tetragonal Ru4TaTi3 (110) [No. 123] (10.9 Å film) was studied in DFT-r2SCAN, where its surface energy σ equals 2.6 J m⁻².
orthorhombic CdCaBaAs2 (010) [No. 36] (8.8 Å film) was studied in BLYP (remark: doubtful: it includes the strain energy of another functional's geometry), where its surface energy σ equals 0.5 J m⁻².
cubic Al2CuNi (110) [No. 225] (10.3 Å film) was studied in DFT (LDA) (remark: doubtful: it includes the strain energy of another functional's geometry), where its surface energy σ equals 1.6 J m⁻².
tetragonal AlAuNb (110) [No. 107] (8.4 Å film) was studied in PET-MAD-S 1.6 (machine-learned potential), where its surface energy σ equals 1.6 J m⁻².
rhombohedral TaHf2VC4 (11-20) [No. 166] (7.9 Å film) was studied in DFT (LDA) (remark: doubtful: it includes the strain energy of another functional's geometry), where its surface energy σ equals 3.6 J m⁻².
Within DFT-r2SCAN, orthorhombic CoGe (100) [No. 62] (5.4 Å film) (remark: doubtful: the reference from which the result counts may be unsound) is found to have a surface energy σ of 1.9 J m⁻².
orthorhombic PdNbSi (010) [No. 62] (5.6 Å film) was studied in rMS-RPBEl (remark: doubtful: it includes the strain energy of another functional's geometry), where its surface energy σ equals 2.4 J m⁻².
Within DFT-HSE06, tetragonal Ni2Cr (001) [No. 139] (16.0 Å film) (remark: doubtful: it includes the strain energy of another functional's geometry) is found to have a surface energy σ of 2.2 J m⁻².
The (001) surface plane of tolovkite (IrSbS) [No. 198] (12.1 Å film) was studied in PET-OMat-S (machine-learned potential), where its surface energy σ equals 1.1 J m⁻².
Within DFT-PBEsol, the (100) surface of CaAu2GaAl [P4/nmm] (6.5 Å film) is found to have a surface energy σ of 1.0 J m⁻².
Within PET-OMat-S (machine-learned potential), triclinic Ni6Ir2Mn (100) [No. 2] (8.6 Å film) (remark: not the ground state) is found to have a surface energy σ of 2.7 J m⁻².
Within DFT-PBEsol, monoclinic Nb3Ta8 (110) [No. 12] (8.9 Å film) is found to have a surface energy σ of 2.8 J m⁻².